Computed values

SrBaBr$_2$I$_2$ (space group Imma) was studied in TPSS (remark: doubtful: it includes the strain energy of another functional's geometry), where its ΔH$_{mix}$ relative to BaBrI (P4/nmm) and SrBrI (P4/nmm) equals 4.574 meV per atom.